DFT results

AlCo4Ta3 [P4/mmm, No. 123] by DFT-r2SCAN => density 12.62 g/cm³, mean distance to the nearest neighbour 2.551 Å, lattice constant a 3.962 Å, lattice constant c 6.754 Å, mean distance from the Ta site to its 8 nearest neighbours 2.643 Å
TiO2 [R3m, No. 160] by r²SCAN+D3(BJ) => calculated smallest direct gap 1.574 eV; vs experiment: TiO2 (anatase, I41/amd): smallest direct gap = 3.5 eV
Mg4SeSTe2 [Aem2, No. 39] by DFT-PBEsol (remark: without LO-TO splitting) => top optical phonon 324 cm-1
W3TaS5Te3 [P3m1, No. 156], -2.25% biaxial strain in the (0001) plane by DFT-r2SCAN => density of states within about 0.4 eV of the Fermi level 0.221 states/eV per atom